Formula, Case, Functional, Remark, Result
"layered hexagonal phase of Al0.75Sc0.25N with a gallium cation fraction of 8.33%, constrained to stay flat", "clamped to the wurtzite phase's (0001) plane at 0% biaxial strain, one quasi-random Al32Sc12Ga4N48 cell", HSE06 on r2SCAN+rVV10 geometries, this method missed its lab check, calculated bandgap energy (counting any defect levels) 2.92 eV
amorphous InGaZnO4 of low density (5.53 g/cm³), "O atom (bonded to 1 In, 1 Ga and 1 Zn; 3.76 Å from the defect) at interstitial H (charge +1; as a hydroxyl; nearest metals Ga at 2.4 Å, In at 2.7 Å, Ga at 2.8 Å, Zn at 2.9 Å and Ga at 2.9 Å)", LAK on r2SCAN geometries, such values missed their lab check; a learned potential made the glass, ¹⁷O C_Q 4.19 MHz
clean (100) surface of silicon with p(2×2) ordering of buckled dimers, "Al atom (bonded to H and 2 C, and to 3 Si of the surface) of intact adsorbed AlHMe2, coverage 0.85 per nm²", r2SCAN on r2SCAN+rVV10 geometries, "at best metastable, as a reacted form is lower; less sure, as electrons probably drifted into a level that the hole pulls down", atoms-in-molecules (AIM) charge on Al with the core vacancy present and its charge counted 1.35 e; Bader electrons gained by the adsorbate upon core-hole creation (overestimates the charge transfer) 1.30
hydrolysis of the Si–N bond in the silicon nitride cluster model Si(NH2)3-NHSi(OH)3 by water in aqueous solution, "3 further explicit waters, in pure water, associative path", ωB97M-V/C-PCM//B3LYP-D4, this method missed its lab check, ΔG(separated reactants → adduct Int4) at 25 °C 27.9 kJ mol⁻¹; Gibbs energy change from the separated reactants to the fifth transition state (Si–N bond rupture) at 25 °C 41.5 kJ mol⁻¹; Gibbs free energy change from the separated reactants to the product complex at 25 °C -55.9 kJ mol⁻¹
gaseous TiCl(NEt2), name: chloro(diethylamido)titanium, ωB97M-V//ωB97X-D3(BJ), not checked against measurements, AEA (anion rearranges) 0.67 eV
α-Al2O3, "substitutional manganese impurity at the aluminum site (Mn_Al), charge +1, 3 unpaired electrons, no free-carrier scattering, averaged over directions", PBEsol (partly with r2SCAN force constants) + T-matrix and Boltzmann transport, the same calculation in r2SCAN missed its lab check on dopants that give free carriers; the defect's scattering is probably a little low; leaves out scattering by the defect's spin or reorientation, "defect concentration giving Δκ_L/κ_L,0 = −10% at 300 K 1.3e+20 cm⁻³"
Ga-P bond oxidation in an aqueous medium with H2O2 as the oxidizing agent (GaP represented by a GaCl2(H2O)-PH2 cluster), "3 further explicit waters, etchant at 1 mol/L, multistep oxidation", ωB97M-V/SMD//B3LYP-D4, this method missed its lab check; includes the metal's uptake of water; the metal may hold too few waters, "electronic energy change on forming the reactant complex from the isolated reactants -51.0 kJ mol⁻¹; electronic energy of the first intermediate relative to the separated reactants (with the bond whole and no new group other than water on the metal after the oxidant has split) -387.8 kJ/mol; E_el(TS2, H transfer) − E_el(separated reactants) -370.3 kJ mol⁻¹; electronic energy of the second intermediate relative to the separated reactants (with the bond whole and no new group other than water on the metal after the oxidant has split) -375.3 kJ/mol; ΔE_el(TS3, Ga–O formation) vs. separated reactants -365.8 kJ mol⁻¹; electronic energy of the third intermediate relative to the separated reactants (with the bond whole and a new group other than water on the metal after the oxidant has split) -371.6 kJ/mol"
a-InGaZnO (In:Ga:Zn = 1:1:2), "Zn atom (with a share of the trapped electrons; neighbours O at 1.95, 2.01 and 2.03 Å; nearest metal In at 2.53 Å; 1.66 Å from the defect) at an O vacancy (charge 0; the missing O was bonded to 2 In and 2 Zn; nearest metals Zn at 1.7 Å, In at 2.2 Å, In at 2.6 Å, Zn at 3.0 Å and Ga at 3.1 Å)", LAK ΔSCF on r2SCAN geometries, not checked against measurements; a learned potential made the glass, Zn 2p core-level shift (CLS) from the mean Zn binding energy in the pristine film -0.33 eV